DFT results

With HSE06 ΔSCF on r2SCAN+rVV10 geometries, we obtain for a C atom (bonded to O and Mo; one of 6 alike) of intact adsorbed Mo(CO)6 on fluorinated m-HfO₂(001) with 7.6 bridging F/nm² (surface concentration Γ = 0.95 nm⁻²) (remark: its lab check passed, but had no case like this; one of several forms of this termination; the surface is metastable, as it has a lower form) a C 1s binding energy (referenced to the vacuum level of the adsorbate-free surface, calibrated to one measured line) of 293.99 eV.